Q: What does r2SCAN give for Ac5Ru2O12 (C2/m)?
A: The volume is 16.6 Å³/atom.

Q: What does HSE06 give for C$_{8}$H$_{14}$CdO$_{12}$ (P-1)?
A: The theoretical band gap is 4.55 eV.